Simulation summary

Formula & Case & Functional & Remark & Energy relative to the wz film [meV per formula unit] \\
\hline
Al$_{0.67}$Sc$_{0.33}$N with 8.33% cation-site Ga doping in the layered-hexagonal (h-BN-type) phase, layers held planar & clamped to the wurtzite phase's (0001) plane at +1% biaxial strain, one quasi-random Al28Sc16Ga4N48 cell & r2SCAN & not checked against measurements & 195.0 \\
layered hexagonal (held flat) AlN with Gd on 16.7% of the cation sites & clamped to the wurtzite phase's (0001) plane at -3% biaxial strain, one quasi-random Al40Gd8N48 cell & r2SCAN+rVV10 & not checked against measurements & 553.0 \\